[B3LYP-D4/C-PCM with no outer waters] aqueous [Hf(OH)2(H2O)6]²⁺, dodecahedral, singlet: Hf–OOH distance = 2.015 Å, length of the shortest Hf–OH₂ bond = 2.299 Å, max. hafnium–water bond length r(Hf–Ow) = 2.370 Å
[ωB97M-V//ωB97X-D3(BJ)] the gas-phase dissociative electron attachment e⁻ + ReO2(NH2) → ReO2⁻ + NH2 (remark: not checked against measurements): Eth (thermochemical, 0 K) = 2.11 eV
[r²SCAN+rVV10] one Re atom on free-standing monolayer 1H-MoS2 with one Mo vacancy (remark: this method missed its lab check; a second code binds it more weakly): adsorption energy at the most stable site, relative to the isolated atom (positive = bound) = 13.48 eV
[ωB97M-V/C-PCM//B3LYP-D4] the aqueous cleavage of the Si-N bond of Si(NH2)2F-NHSiH3 (a cluster model of silicon nitride) by HO2⁻ (keeping its O-O bond), 3 further explicit waters, etchant at 1 mol/L, associative path (remark: this method missed its lab check; probably overstates the barrier, as another protonated group would leave first; ωB97M-V's Si-N barriers are far below those from measured etch rates): Gibbs free energy barrier at 25 °C (largest rise from the reactants or any preceding minimum, including off-path minima) = 51.3 kJ mol⁻¹, decadic logarithm of the Eyring–Polanyi rate per bond in s⁻¹ at 25 °C with etchant at 1 mol dm⁻³ = 3.8
[r²SCAN+rVV10] rearranged configuration of a-Al2O3 with surface OH after HCl adsorption at 5.4 molecules/nm², 1.11 nm² cell (remark: a rebuilt layer, which a real surface needn't reach; one patch of a glass that a learned potential made): total number of ruptured back bonds in the cell = 4
[LDA on r²SCAN+rVV10 geometries] t-HfO2 (101) slab in vacuum (P42/nmc, 2 cation layers), indexed on a 3.6 × 3.6 × 5.2 Å cell, with 4 H2O taken up on each face per 45 Å² cell (remark: not checked against measurements): energy of the parent bulk crystal relative to the bulk monoclinic (P21/c) phase = 114.6 meV per cation
[r²SCAN+rVV10//rev-vdW-DF2] the reaction RuF2* + H* → RuF* + HF* on Ru(0001) (remark: this method puts whole depositions too far uphill): reaction energy for separately adsorbed reactants and products = 0.53 eV
[LAK on r²SCAN geometries] melt-quenched amorphous InGaZnO4 (quench rate 270 K/ps), O atom (bonded to 2 In and 1 Ga; 3.74 Å from the defect) at an O vacancy holding two H (charge +2; as one H on metal and a hydroxyl; the missing O was bonded to 1 In, 1 Ga and 2 Zn; nearest metals Ga at 1.8 Å, Zn at 2.1 Å, In at 2.3 Å, Zn at 2.5 Å and Zn at 3.3 Å) (remark: such values missed their lab check; a learned potential made the glass): oxygen-17 quadrupolar coupling C_Q = 4.48 MHz
[ωB97M-V//ωB97X-D3(BJ)] the gas-phase ion-pair formation e⁻ + GeMe3(NHtBu) → GeMe3⁻ + NHtBu⁺ (rearranged) + e⁻ (remark: not checked against measurements): Eth (thermochemical, 0 K) = 7.22 eV
[ωB97M-V/SMD//B3LYP-D4] aqueous cleavage of the Si-O bond of Si(OH)F2-OH by OH⁻, 3 further explicit waters, etchant at 1 mol/L, associative path (remark: this method missed its lab check): Gibbs free energy of activation ΔG‡ at 25 °C for the greatest climb from the reactants or any previously reached minimum = 73.7 kJ mol⁻¹, decadic logarithm of the Eyring–Polanyi rate per bond in s⁻¹ at 25 °C with etchant at 1 mol dm⁻³ = -0.1
[rev-vdW-DF2//r²SCAN+rVV10] clean molybdenum (110) surface, reaction Ru(tmm)(CO)3 → C7H5O3Ru* + H* (by C-H scission; Ru(tmm)(CO)3 = tricarbonyl(trimethylenemethane)ruthenium) at a full inhibitor layer of butanal (bound by butanal → C4H7O* + ½ H2; 5.9 per nm²), less one molecule per cell,, 1.54 nm² cell (remark: not checked against measurements; the inhibitors move aside, over an unknown barrier): ΔEr for forming the adsorbed products from the non-interacting reactants = 0.02 eV
[ωB97M-V/C-PCM//B3LYP-D4] aqueous reaction Si(NH2)2F-NHSiH3 + H2F3⁻ (Si–N scission, SiN_x cluster model), 3 further explicit waters, etchant at 1 mol/L, associative path (remark: this method missed its lab check; the change with temperature is unreliable; probably overstates the barrier, as another protonated group would leave first; ωB97M-V's Si-N barriers are far below those from measured etch rates): decadic logarithm of the Eyring–Polanyi rate per bond in s⁻¹ at 80 °C with etchant at 1 mol dm⁻³ = 3.8
[RPBE-D3//r²SCAN+rVV10] ZrCl4 adsorbed on fluorinated bixbyite Y2O3(111), with 3.1 bridging F per nm², coverage 0.52 per nm², reacted: split into ZrCl3 (on O and Y) and Cl (on Y), 1 Zr-Cl bond opened (remark: not checked against measurements; other products may be lower): ΔE_ads, reactive, from the gas phase (exothermic < 0) = -2.56 eV
[PBEsol + Boltzmann transport with a constant relaxation time] MgPd5P (space group P4/mmm, tetragonal), r2SCAN structure (remark: the same calculation in r2SCAN missed its lab check on Hall coefficients for a constant mean free path; the mean Hall coefficient's sign depends on the scattering that is assumed): 295 K ordinary Hall coeff. (low field, B along a, − for electrons, + for holes) = 0.820 ×10⁻¹⁰ m³/C, initial slope dρ_H/dB of the ordinary Hall resistivity at 295 K for B ∥ c (negative if electron-like) = -4.06 ×10⁻¹⁰ m³/C, direction-averaged ordinary low-field Hall coefficient RH at 295 K (negative for electrons) = -0.806 ×10⁻¹⁰ m³/C
[RPBE//rev-vdW-DF2] N2H4 adsorbed on Rh(111) precovered with 1.9 acac per nm², 1.57 nm² cell, acac: acetylacetonate (remark: the same calculation in rev-vdW-DF2 missed its lab check on clean surfaces): adsorption energy ΔE_ads (exothermic negative) = -0.78 eV
[PBEsol on rescaled r²SCAN geometries] copper (Cu) (space group Fm-3m, cubic), pair of substitutional silicon atoms on the Cu sublattice, 108-site supercell, 5.08 Å apart, on lattice sites 5.05 Å apart, sharing 1 host neighbour (remark: the same calculation in r2SCAN missed its lab check on indium's pairs in Cu and Ag; may not be converged with the k-mesh): Eb (positive if bound) = 0.004 eV
[r2SCAN] Mo36Si18N46 (amorphous), without spin (remark: not checked against measurements; a learned potential made the glass): density (ρ) = 6.60 g/cm^3, density of states at the Fermi level = 0.28 states/(eV atom)
[RPBE//rev-vdW-DF2] Co(CO)4_ad on the CoSi(100) facet terminated by both Co and Si in the presence of 20.5 preadsorbed cobalt atoms per nm², 1.17 nm² cell (remark: the same calculation in rev-vdW-DF2 missed its lab check on clean surfaces; an adsorbed state may be short-lived; it may split as it lands): adsorption energy ΔE_ads (exothermic negative) = -2.23 eV
[CCSD(T)//ωB97X-D3(BJ)] gas-phase dissociative ionization e⁻ + As(OMe)3 → As(OMe)2⁺ + OCH3 + 2 e⁻ (remark: not checked against measurements): Eth (thermochemical, 0 K) = 10.33 eV
[LAK + Boltzmann transport with a constant mean free path] Ni3ZnB2 (space group C2/m, monoclinic), r2SCAN structure, axes b < c < a (remark: the same calculation in r2SCAN missed its lab check): nH(295 K) from the magnitude of the mean Hall coefficient = 23.9 ×10²² cm⁻³, ratio of Hall mobility to mean free path (in nm) at 295 K = 0.176 cm²/Vs
[r²SCAN-D4//PBE0-D3(BJ)] gas-phase reaction Rh(acac)3 + HF → RhF(acac)2 + Hacac, acac: acetylacetonato (remark: not checked against measurements; the saddle lies below the separated products; the barrier from the reactants' complex may be much higher): Δ‡H (one step, 298 K, from separated reactants) = 88.0 kJ mol⁻¹
[PBEsol] wurtzite GaN alloyed with Lu at 33.3% of the cation sites, (0001) film at 0% biaxial strain, one quasi-random Ga32Lu16N48 cell (remark: the same calculation in HSE06 missed its lab check): calculated VBM–CBM gap (counting any defect levels) = 1.99 eV
[binary-encounter-Bethe (BEB) theory on Hartree-Fock orbitals with an ωB97M-V threshold] gaseous IrCp(CO)2, name: dicarbonyl(cyclopentadienyl)iridium (remark: not checked against measurements; Hartree-Fock's electronic state may differ from DFT's): total electron-impact ionization cross section at 8 eV = 0.0716 Å², total electron-impact ionization cross section at 10 eV = 0.526 Å², total electron-impact ionization cross section at 12 eV = 1.40 Å², total electron-impact ionization cross section at 15 eV = 3.16 Å², total electron-impact ionization cross section at 20 eV = 6.81 Å², total electron-impact ionization cross section at 30 eV = 13.2 Å²
[B2GP-PLYP-D3(BJ)//ωB97X-D3(BJ)] InF + NH2 dissociation channel of the isolated InF(NH2) molecule (remark: not checked against measurements): bond dissociation energy (BDE) at 0 K = 0.75 eV
[ωB97M-V//r²SCAN+rVV10] SiOCH, modeled as methylated amorphous SiO2 with 2.8 Si-CH3 and 1.4 OH per nm², reaction [CHO2]* + Ru(EtCp)2 → EtCp* + [CHO2]Ru(EtCp) (Ru(EtCp)2 = bis(ethylcyclopentadienyl)ruthenium) at a full inhibitor layer of HCOOH (bound by HCOOH + OH* → CHO2* + H2O; 1.4 per nm²), less one molecule per cell,, 1.45 nm² cell (remark: not checked against measurements; from a constrained structure, not a true saddle; one patch of a glass that a learned potential made; the slab may have a lower form): transition-state energy relative to the separated reactants = 3.03 eV, transition-state energy relative to the adsorbed state = 3.77 eV
[r²SCAN-D4//ωB97X-D3(BJ)] appearance of H⁺ from gaseous MoHF2 under electron impact (co-products: MoF2 + 2 e⁻) (remark: not checked against measurements): Eth (thermochemical, 0 K) = 16.26 eV
[a collision-limit estimate on PBE0-D3(BJ)] the gas-phase reaction Cr(PF3)6 → Cr(PF3)5 + PF3 (remark: not checked against measurements): common logarithm of an upper bound on the high-pressure-limit rate constant in s⁻¹ at 200 °C = -0.6, common logarithm of an upper bound on the high-pressure-limit rate constant in s⁻¹ at 300 °C = 3.3, common logarithm of an upper bound on the high-pressure-limit rate constant in s⁻¹ at 400 °C = 6.0
[r²SCAN-D4//PBE0-D3(BJ)] gas-phase reaction ZnH(iBu) → ZnH2 + Me2C=CH2 (remark: not checked against measurements): reaction enthalpy ΔHr at T = 298 K = 90.9 kJ mol⁻¹
[r2SCAN] silicon carbide (SiC) (space group F-43m, cubic), in tension along [100], other stresses relaxed: stored elastic energy at 30% elongation = 994.7 meV atom⁻¹, stored elastic energy at 32.5% elongation = 1146.2 meV atom⁻¹, stored elastic energy at 35% elongation = 1300.6 meV atom⁻¹, stored elastic energy at 37.5% elongation = 1454.8 meV atom⁻¹, stored elastic energy at 40% elongation = 1605.2 meV atom⁻¹
[ωB97M-V/SMD//B3LYP-D4] breaking of the Nb-O bond in a cluster model of Nb2O5, NbO(OH)2-ONbO(OH)2, on reaction with HF2⁻ in the aqueous phase, 3 further explicit waters, etchant at 1 mol/L, a path on which the metal first binds the new group (remark: this method missed its lab check; includes the metal's uptake of water; the metal may hold too few waters; forms with a further bridge, which can be much lower, were left out): Gibbs free energy of the reactant complex relative to the separated reactants at 25 °C = -9.2 kJ mol⁻¹, free-energy difference at 25 °C (first intermediate, with the bond intact and a non-water entering group attached to the metal, minus separated reactants) = -68.0 kJ mol⁻¹, free energy of the second transition state (formation of the Nb–F bond) relative to the isolated reactants at 25 °C = -27.2 kJ mol⁻¹, G(INT2) − G(separated reactants) at 25 °C (bond intact, new non-aqua ligand on the metal) = -92.2 kJ mol⁻¹, TS3 free energy referenced to the free reactants (H transfer, 25 °C) = -46.0 kJ mol⁻¹, Gibbs free energy at 25 °C of the 3rd intermediate (bond uncleaved, newly coordinated non-aqua ligand on the metal) minus that of the isolated reactants = -68.5 kJ mol⁻¹
[RPBE//r²SCAN+rVV10] clean RuAl(110) surface after uptake of 16.0 O atoms/nm², removal of one surface atom as RuO4(g), 1.00 nm² cell (remark: not checked against measurements; a rebuilt layer, which a real surface needn't reach; an upper bound; r2SCAN+rVV10's magnetism here may be an artefact): E_removal (easiest site found, any ligands from the surface) = 14.77 eV
[r2SCAN] tetragonal (P42/nmc) Hf0.5Zr0.5O2 with Ga on 6.25% of the cation sites and compensating vacancies on 1.56% of the O sites, clamped to the polar phase's (111) plane at +3% biaxial strain, in its own lowest orientation, one quasi-random Hf15Zr15Ga2O63 cell (remark: the same calculation in r2SCAN+rVV10 missed its lab check; the tetragonal cell is distorted, and is tetragonal only on average): ΔE relative to the m-phase film = 22.2 meV per formula unit